Simulation summary

Task: estimate the DFT-HSE06 result for Mg3GeTe4 (I-42m).
Answer: calculated minimum direct energy gap 2.248 eV

Task: estimate the r²SCAN+D3(BJ) result for Cu2Br3Cl (Pm, no. 6) (remark: doubtful).
Answer: bulk modulus B 20 GPa

Q: What does PET-OMat-S (machine-learned potential) give for Pb2Sn2Se2TeS (Pmm2, no. 25) (remark: doubtful: the cell and its end members may not have kept one structure)?
A: The mixing energy relative to PbSnSeTe and PbSnSeS in the Pmm2 structure is 15.20 meV atom⁻¹.

Q: What does DFT-PBEsol give for Al2B3As3Sb2 (Imm2, no. 44) (under 4 GPa pressure)?
A: The calculated E_g is 0.00 eV.

Task: estimate the DFT (LDA) result for CsK2Cu3As2 (R-3m, no. 166).
Answer: volume 23.7 Å³ per atom

Q: What does DFT-r2SCAN give for HgBeS2 (Cm, no. 8) (remark: without LO-TO splitting)?
A: The ω_max(Γ) is 548 1/cm.

Q: What does r²SCAN+SOC give for Ga4AlN2P3 (R3m, no. 160)?
A: The near-Fermi-level density of states (DOS, window half-width ≈ 0.2 eV) is 0.042 states/eV per atom.

Task: estimate the vdW-DF-C09 result for CsCl-type YAl.
Answer: volume 22.7 Å³ per atom

Q: What does DFT-HSE06 give for CoIrGe2 (Pmn21) (+2% uniaxial strain along [010], other dimensions held) (remark: doubtful: it relaxed to a cell whose proportions differ from the given one's by over 8%)?
A: The near-Fermi-level density of states (DOS, window half-width ≈ 0.2 eV) is 0.197 states/eV per atom, the strain-induced change in total energy is 5.987 meV atom⁻¹ and the uniaxial stress σ (positive in tension) is 6.807 GPa.

Q: What does MACE-MPA-0 (machine-learned potential) give for Ba9Te2Se (C2/m, no. 12)?
A: The volume is 56.2 Å³ per atom.

Task: estimate the TASK result for Zn2SnSiAs4 (I-42m, no. 121).
Answer: calculated E_g 0.76 eV

Q: What does DFT-PBEsol give for Zr3NiIn2 (P-3m1)?
A: The volume is 19.8 Å³ per atom.

Task: estimate the GW (G0W0 from PBEsol) result for YSc2InN4 (I4/mmm, no. 139) (+2% [110] uniaxial strain).
Answer: calculated minimum direct energy gap 1.619 eV

Q: What does DFT-r2SCAN give for YSi2 (I4/mmm, no. 139) (remark: without LO-TO splitting)?
A: The ω_max(Γ) is 524 1/cm.

Q: What does DFT-HSE06 give for IrGaGe (F-43m, no. 216)?
A: The minimum optical phonon frequency ω_min at the Γ point (imaginary modes negative) is 165.0 1/cm.

Q: What does SevenNet-l3i5+D3(BJ) (machine-learned potential) give for Ag2CdSiSe4 (I-42m) (remark: without LO-TO splitting)?
A: The ω_max(Γ) is 409 1/cm.

Task: estimate the PET-MAD-S 1.6+D3(BJ) (machine-learned potential) result for Cs2CaThSe4 (P2/m, no. 10).
Answer: formation energy from the elements -2.00 eV/atom

Q: What does PBEsol+DMFT give for Nb4WCr (P4/mmm)?
A: The calculated E_g is 0.00 eV.

Task: estimate the DFT-r2SCAN result for Ir5CuAl4 (P4/mmm, no. 123).
Answer: bulk resistivity at room temperature 6.4 uOhm cm

Task: estimate the DFT (LDA) result for MgZnO2 (P4/mmm) (+3% uniaxial strain along [110], other dimensions held).
Answer: strain-induced change in total energy 6.901 meV atom⁻¹ and uniaxial stress σ (positive in tension) 7.560 GPa

Task: estimate the AM05 result for Zr6Al2P (P-62m, no. 189).
Answer: volume 19.9 Å³ per atom

Q: What does PET-MAD-S 1.6 (machine-learned potential) give for VRuAs (F-43m)?
A: The volume is 15.9 Å³ per atom.

Q: What does DFT-PBEsol give for NaGaGeS4 (I-4, no. 82)?
A: The ε(0) is 8.1.

Task: estimate the DFT-HSE06 result for CuAgCdSiSe2Te2 (P1, no. 1).
Answer: maximum phonon frequency at Γ (simulation cell) 398.4 1/cm and mixing energy relative to Cu2CdSiSe2Te2 and Ag2CdSiSe2Te2 in the C2 structure 2.427 meV atom⁻¹

Task: estimate the r²SCAN+D3(BJ) result for SbInSe2Te (Cm, no. 8).
Answer: mean distance between the indium site and the 5 closest atoms 2.827 Å

Q: What does DFT-PBEsol give for Ba2ZnAl7 (P-4m2)?
A: The bulk modulus B is 56 GPa.

Task: estimate the DFT-r2SCAN result for IrCd2 (Fm-3m).
Answer: volumetric mass density 10.88 g/cm3, mean NN distance 2.745 Å, unit-cell parameter a 6.339 Å and mean distance between the cadmium site and the 4 closest atoms 2.745 Å

Task: estimate the MACE-MPA-0 (machine-learned potential) result for WHfVO6 (P2) (remark: doubtful: it relaxed to a cell whose proportions differ from the given one's by over 8%).
Answer: bulk modulus B 16 GPa

Q: What does LC-ωPBE give for double perovskite Sr2AlNbO6?
A: The calculated minimum direct energy gap is 10.11 eV.

Q: What does DFT (LDA) give for Bi2O2Se (I4/mmm, no. 139) (under 10 GPa pressure)?
A: The calculated E_g is 0.49 eV.

Task: estimate the SevenNet-l3i5 (machine-learned potential) result for ZrAgCu (I4mm, no. 107) (remark: without LO-TO splitting).
Answer: ω_max(Γ) 193 1/cm

Q: What does DFT-r2SCAN give for Li3SbSe4 (I-42m, no. 121)?
A: The volume is 25.3 Å³ per atom.